At the EAM (force field) level, a (11-20) slab of CuTi (P-6m2, no. 187) (slab thickness = 5.3 Å) shows a surface energy of 1.67 J/m2.
At the DFT-LDA level, a (0001) thin film of SnPb3 (t ≈ 11 Å, outermost Pb atoms replaced with Cu) shows a work function of 4.71 eV.
At the rev-vdW-DF2 level, the (11-20) surface of In5P2As3 (R3m) (6.5 Å film) shows an electron affinity of 4.60 eV.
At the GGA-PBEsol level, TiCdH3F3 (Pmmm, no. 47) shows a lattice constant a of 3.648 Å, a lattice constant b of 3.821 Å and a lattice constant c of 8.644 Å.